{"formula": "SiH2Cl2/NiO(100), clean surface", "case": "adsorbed as the whole molecule, 0.73 per square nanometre", "xc": "RPBE-D3//r²SCAN+rVV10", "remark": "not checked against measurements; no Hubbard U", "adsorbate binding energy E_b (more negative = stronger binding) [eV]": -1.48}
{"formula": "adsorbed NiCl2 on Ni–Si-terminated NiSi(010) (lattice constants ordered b < a < c)", "xc": "optB88-vdW//rev-vdW-DF2", "remark": "the same calculation in rev-vdW-DF2 missed its lab check; some starts fell apart, so it may be short-lived", "adsorption energy ΔE_ads (exothermic negative) [eV]": -3.70, "energy of formation from Ni(s), HCl(g) and H2(g) [eV]": -2.43}
{"formula": "SiH2I2 adsorbate on a tetragonal WSi2(112) slab with Si termination and a pre-existing F adlayer of 14.5 atoms nm⁻²", "case": "A = 1.24 nm²", "xc": "r²SCAN+rVV10//rev-vdW-DF2", "remark": "the same calculation in rev-vdW-DF2 missed its lab check on clean surfaces; the surface itself rearranges; the layer rearranges into a lower form than its reference; may include a further rebuilding of the surface", "adsorption energy ΔE_ads (exothermic negative) [eV]": -0.54, "shift in adsorption energy vs. the clean surface (positive if weaker) [eV]": 0.12}
{"formula": "dicobalt hexacarbonyl tert-butylacetylene adsorbed on bare rutile SnO2(110)", "case": "coverage 0.78 per nm², intact", "xc": "ωB97M-V//r²SCAN+rVV10", "remark": "not checked against measurements; depends on the slab's thickness", "adsorbate binding energy E_b (more negative = stronger binding) [eV]": -1.69}
{"formula": "HMe-amd adsorbed on Al-terminated NiAl(100)", "case": "HMe-amd: N,N'-dimethylacetamidine", "xc": "r²SCAN+rVV10//rev-vdW-DF2", "remark": "the same calculation in rev-vdW-DF2 missed its lab check", "adsorption energy ΔE_ads (exothermic negative) [eV]": -3.46, "energy of formation from CH4(g), NH3(g) and H2(g) [eV]": 1.68}
{"formula": "MeOH adsorbed on α-quartz SiO2(0001) with 9.7 F per nm²", "case": "coverage 0.70 per nm², intact", "xc": "HSE06-D3//r²SCAN+rVV10", "remark": "not checked against measurements", "adsorbate binding energy E_b (more negative = stronger binding) [eV]": -0.36}
{"formula": "ClF3 on free-standing single-layer h-BN", "case": "adsorbed as the whole molecule, 0.74 per square nanometre", "xc": "r²SCAN+rVV10", "remark": "not checked against measurements", "adsorbate binding energy E_b (more negative = stronger binding) [eV]": -0.41}
{"formula": "Si3H8 adsorbed on Si-terminated NiSi2(111) precovered with 7.8 CO per nm²", "case": "1.15 nm² cell", "xc": "optB88-vdW//rev-vdW-DF2", "remark": "the same calculation in rev-vdW-DF2 missed its lab check on clean surfaces; the surface itself rearranges; the layer rearranges into a lower form than its reference; an adsorbed state may be short-lived; the layer has a lower arrangement that the search missed; the layer is metastable", "adsorption energy ΔE_ads (exothermic negative) [eV]": -0.77, "shift in adsorption energy vs. the clean surface (positive if weaker) [eV]": -0.13}
{"formula": "SiCl2 adsorbed on Si-terminated Mo3Si(110) precovered with 4.4 Cl per nm²", "case": "A = 1.35 nm²", "xc": "optB88-vdW//rev-vdW-DF2", "remark": "the same calculation in rev-vdW-DF2 missed its lab check on clean surfaces", "adsorption energy ΔE_ads (exothermic negative) [eV]": -2.51, "shift in adsorption energy vs. the clean surface (positive if weaker) [eV]": -0.18}
{"formula": "CH3OH adsorbed on Rh(211) precovered with 9.4 CO per nm²", "case": "1.07 nm² cell", "xc": "RPBE//rev-vdW-DF2", "remark": "the same calculation in rev-vdW-DF2 missed its lab check on clean surfaces", "adsorption energy ΔE_ads (exothermic negative) [eV]": 0.46, "shift in adsorption energy vs. the clean surface (positive if weaker) [eV]": 0.67}
{"formula": "SiHCl3 adsorbed on Ni-terminated δ-Ni2Si(100) (axes b < a < c) precovered with 5.7 Cl per nm²", "case": "1.05 nm² cell", "xc": "r²SCAN+rVV10//rev-vdW-DF2", "remark": "the same calculation in rev-vdW-DF2 missed its lab check on clean surfaces", "adsorption energy ΔE_ads (exothermic negative) [eV]": -1.18}
{"formula": "CHCCHCHCHO adsorbed on Pt(111)", "xc": "optB88-vdW//rev-vdW-DF2", "remark": "the same calculation in rev-vdW-DF2 missed its lab check", "adsorption energy ΔE_ads (exothermic negative) [eV]": -3.04, "energy of formation from CH4(g), H2O(g) and H2(g) [eV]": 5.90}
{"formula": "SiH3CH3 on Co/Si-terminated CoSi(100) with 20.5 preadsorbed Co atoms/nm²", "case": "A = 1.17 nm²", "xc": "optB88-vdW//rev-vdW-DF2", "remark": "the same calculation in rev-vdW-DF2 missed its lab check on clean surfaces; a pose with a barely broken bond is lower; an adsorbed state may be short-lived; it may split as it lands", "adsorption energy ΔE_ads (exothermic negative) [eV]": -1.71}
{"formula": "Al(N(CH3)2)F2(ads) on Al-terminated ZrAl3(110) in the D0₂₃ structure", "xc": "optB88-vdW//rev-vdW-DF2", "remark": "the same calculation in rev-vdW-DF2 missed its lab check", "adsorption energy ΔE_ads (exothermic negative) [eV]": -2.69, "formation energy E_f with respect to solid aluminum and gaseous CH4, NH3, HF and H2 [eV]": -4.02}
{"formula": "SiH2(NHtBu)2 adsorbed on bare rutile TiO2(110)", "case": "adsorbed as the whole molecule, 0.65 per square nanometre", "xc": "HSE06-D3//r²SCAN+rVV10", "remark": "not checked against measurements; depends on the slab's thickness; at best metastable, as a reacted form is lower in r2SCAN+rVV10", "adsorbate binding energy E_b (more negative = stronger binding) [eV]": -2.31}
{"formula": "atomic Cl adsorbate on Si-terminated TaSi2(10-12) with a preadsorbed Si density of 15.7 per nm²", "case": "A = 1.53 nm²", "xc": "RPBE//rev-vdW-DF2", "remark": "the same calculation in rev-vdW-DF2 missed its lab check on clean surfaces; the surface itself rearranges; the layer rearranges into a lower form than its reference; an adsorbed state may be short-lived; the layer has a lower arrangement that the search missed; the layer is metastable", "adsorption energy ΔE_ads (exothermic negative) [eV]": -3.44}